At the HSE06 level, Bi8Zr3Ti5O28 (P1) shows a theoretical smallest direct band-gap energy Eg,dir of 4.05 eV, a bandgap calculated with spin–orbit coupling (SOC) of 3.58 eV, a mass per unit volume of 7.27 g/cm3 and an E_hull (compound itself excluded from the hull) of 24 meV per atom.
According to r²SCAN, TaWO3F3 (R3m) has a mass per unit volume of 6.36 g/cm3, an E_hull (compound itself excluded from the hull) of 104 meV per atom, a cohesive energy of 6.21 eV atom⁻¹ and a DOS at the Fermi level of 0.22 per eV per atom.
At the r²SCAN level, Ti2NbSe (001) (P4/nmm) shows a γ_surf of 0.1 J m⁻².
According to HSE06 with spin-orbit coupling, zirconium(IV) oxide (Pbcn) has an Eg,dir − Eg (HSE06+SOC) of 0.00 eV and a HSE06 band gap reduction due to spin-orbit coupling of 0.00 eV.
According to r²SCAN, LaAcAl2O6 (P4/mmm) has an average sound velocity vm of 4.68 km s⁻¹, a maximum sound velocity over all directions of 7.53 km s⁻¹, a slowest speed of sound in any crystal direction of 3.63 km s⁻¹, a characteristic acoustic impedance of the polycrystalline material of 54.8 MRayl and a Cahill's glass limit of the phonon thermal conductivity at room temperature of 1.37 W/(m·K).
At the DD-r2SCANH with spin-orbit coupling level, Rb2TiMo3O12 (C2) shows a minimum direct energy gap less the fundamental gap with the dielectric-dependent hybrid DD-r²SCANH of 0.02 eV.
At the r²SCAN level, ScAu3 (I4/mmm) shows a mass per unit volume of 14.70 g/cm3, an E_hull (compound itself excluded from the hull) of 50 meV per atom, a cohesive energy of 4.22 eV atom⁻¹ and a DOS at the Fermi level of 0.40 per eV per atom.
According to r²SCAN, BiV2SbO8 (C2) has a mass per unit volume of 4.83 g/cm3, an E_hull (compound itself excluded from the hull) of 37 meV per atom and a cohesive energy of 5.14 eV atom⁻¹.